monoclinic Ti2Ge2Te7 (space group C2/m, #12) by DFT (PBEsol) → ⟨d_NN⟩ (Ti site, 4-fold coordination) 2.723 Å